Calculated properties

Calculations on gaseous ZrCl3 with PBE0-D3(BJ) yield a magnitude of the dipole moment of 0.00 D, an orbital energy of the HOMO of -6.25 eV, a calculated ε_LUMO − ε_HOMO of 3.61 eV, a zero point energy of 8.6 kJ/mol, a standard absolute molar entropy, 298 K of 342 J/(mol K) and a harmonic wavenumber of the strongest infrared band of 423 1/cm.
With rev-vdW-DF2, we obtain for gaseous Sr(thd)2(thf)4 (from the crystal with space group C2/c, 2 formula units per primitive cell) a net dipole moment of 0.90 D and an average length of the Sr–O bonds of 2.591 Å.
Calculations on gaseous BCl2(OSiMe3) with PBE0-D3(BJ) yield a magnitude of the dipole moment of 2.93 D, an orbital energy of the HOMO of -8.58 eV, a calculated ε_LUMO − ε_HOMO of 8.21 eV, a zero point energy of 322.2 kJ/mol, a standard absolute molar entropy, 298 K of 450 J/(mol K) and a harmonic wavenumber of the strongest infrared band of 1429 1/cm.
Calculations on an isolated Ga⁰–Rb⁰ atom pair (lowest state found, positive when the dipole vector (− to +) points toward Rb) with scalar-relativistic r2SCAN yield an electric dipole moment at an internuclear distance of 0.25 Å of -0.84 D, an electric dipole moment at an internuclear distance of 0.3 Å of 6.39 D, an electric dipole moment at an internuclear distance of 0.35 Å of 5.86 D, an electric dipole moment at an internuclear distance of 0.4 Å of 4.05 D, an electric dipole moment at an internuclear distance of 0.45 Å of 1.82 D and an electric dipole moment at an internuclear distance of 0.5 Å of 1.23 D.
With PBE0-D3(BJ), we obtain for gaseous AlBr3(py) (py: pyridine) a magnitude of the dipole moment of 8.82 D, an orbital energy of the HOMO of -7.61 eV, a calculated ε_LUMO − ε_HOMO of 4.96 eV, a zero point energy of 250.6 kJ/mol, a standard absolute molar entropy, 298 K of 466 J/(mol K) and a harmonic wavenumber of the strongest infrared band of 467 1/cm.
With PBE0-D3(BJ), we obtain for gaseous SbH2(NHMe) a magnitude of the dipole moment of 0.83 D, an orbital energy of the HOMO of -6.76 eV, a calculated ε_LUMO − ε_HOMO of 5.99 eV, a zero point energy of 177.2 kJ/mol, a standard absolute molar entropy, 298 K of 317 J/(mol K) and a harmonic wavenumber of the strongest infrared band of 1880 1/cm.
With PBE0-D3(BJ), we obtain for gaseous SiMe a magnitude of the dipole moment of 1.25 D, an orbital energy of the HOMO of -4.88 eV, a calculated ε_LUMO − ε_HOMO of 2.26 eV, a zero point energy of 89.5 kJ/mol, a standard absolute molar entropy, 298 K of 248 J/(mol K) and a harmonic wavenumber of the strongest infrared band of 686 1/cm.
With scalar-relativistic r2SCAN, we obtain for an isolated Ne⁰–Bi⁰ atom pair (lowest state found, positive when the dipole vector (− to +) points toward Bi) an electric dipole moment at an internuclear distance of 1.2 Å of -3.84 D, an electric dipole moment at an internuclear distance of 1.3 Å of -3.62 D, an electric dipole moment at an internuclear distance of 1.4 Å of -3.38 D, an electric dipole moment at an internuclear distance of 1.5 Å of -3.11 D, an electric dipole moment at an internuclear distance of 1.6 Å of -2.80 D and an electric dipole moment at an internuclear distance of 1.8 Å of -2.17 D.